Computed values

* Si diffusion via the O–Si⁴⁺–O path at the +1.1%-strained SiO2/Si(110) interface (model A, hop around site 8, ∠Si–O–Si = 129° and 153°): r2SCAN (VASP, on a learned potential's structure) E_f (relative to the atom in c-Si) 3.69 eV, net energy change on hopping -0.119 eV
* P migration along O-Si⁴⁺-O at the Si(110)/SiO2 interface (model C, around site 23, Si-O-Si angles 140° and 130°): PET-MAD (a learned potential) E_f (relative to the atom in c-Si) 4.30 eV, net energy change on hopping -0.445 eV
* germanium diffusing along Si³⁺–O–Si⁴⁺ bridge 3 (bond angle 124°) in SiO2/Si(111) interface model A strained by -1.0%: PET-MAD (a learned potential) E_f (relative to the atom in c-Si) 4.21 eV, net energy change on hopping 1.05 eV